{"formula": "amorphous SiO2 with 4.1×10¹⁴ OH/cm²", "case": "reaction O-H* + Ru(acac)3 → O-Ru(acac)2* + Hacac (Ru(acac)3 = tris(acetylacetonato)ruthenium) at a full inhibitor layer of acetic acid (bound by AcOH + OH* → C2H3O2* + H2O; 3.4 per nm²), less one molecule per cell,, 1.45 nm² supercell", "xc": "r²SCAN+rVV10", "remark": "not checked against measurements; one patch of a glass that a learned potential made; the slab has a lower form; the top may be a constrained point on the way into the layer", "transition-state energy (relative to the separated reactants) [eV]": 0.49}